DFT results

- an adlayer of OH on Al-terminated θ-CuAl2(001), 1.46 nm² cell: rev-vdW-DF2 (remark: not checked against measurements; the surface itself rearranges; may be far too high, as forms that rebuild the surface were set aside) mean formation energy per adsorbate (13.7 per nm², against H2O(g) and H2(g)) -1.57 eV, mean formation energy per adsorbate (15.1 per nm², against H2O(g) and H2(g)) -1.51 eV
- CHCHCCHC* → CHCCHC* + CH* on Ni(111): harmonic transition-state theory on rev-vdW-DF2 (remark: this method missed its lab check on barriers; the barrier may be too low, as DFT didn't follow the whole path) log10 of the forward rate constant in s⁻¹ (200 °C) 0.9, log10 of the forward rate constant in s⁻¹ (300 °C) 3.0, log10 of the forward rate constant in s⁻¹ (400 °C) 4.6, log10 of the backward rate constant in s⁻¹ (300 °C, per site at unit coverages) 3.8
- baddeleyite-type hafnia, Ru interstitial (Ru(i)), total spin moment of 0 μB in the 0 charge state and 1 μB in the -1 charge state, with a metastable structure in the -1 charge state: r²SCAN (remark: one charge is never the lowest (negative U); from an extrapolated curve; such values missed their lab check) relaxation energy (charge -1, from the geometry of charge 0) 0.44 eV, Huang Rhys factor (charge -1, from the geometry of charge 0) 17
- wurtzite indium(III) nitride in #186, Al on the In site (Al(In)), each chemical potential set to the energy per atom of the pure element: HSE (remark: an unsure finite-size correction; not checked against measurements) formation energy with Fermi level in mid gap -2.60 eV, most stable charge with Fermi level in mid gap 0.00 e, formation energy with Fermi level at valence band top (charge 0) -2.60 eV